Simulation summary

aluminum on the indium site with added hydrogen near the interface of a-Al2O3 on a-In3GaZn2O8, a-In3GaZn2O8 side of interface 1, d = 6.6 Å | HSE06 (remark: one site in one model; the glass itself may hold the carrier; includes a wider rearrangement of the stack; this method missed its lab check) | thermodynamic transition level ε(+3/+1) relative to the valence band maximum of amorphous In3GaZn2O8: 0.67 eV